[rev-vdW-DF2] trigonal Zr3Se4Te2 (#164): lowest zone-center optical phonon frequency (negative if imaginary) = 20.66 cm⁻¹
[PBEsol0] HfO2 (Pca21): lowest zone-center optical phonon frequency (negative if imaginary) = 127.2 cm⁻¹
[PET-MAD-S 1.6 (machine-learned potential)] Ba2AgAs (R-3m): lowest zone-center optical phonon frequency (negative if imaginary) = 61.06 cm⁻¹
[DFT-PBEsol] monoclinic HgPb2I4 (#12): lowest zone-center optical phonon frequency (negative if imaginary) = 18.19 cm⁻¹, ⟨ε∞⟩ = 5.361, directionally averaged long-wavelength refractive index = 2.315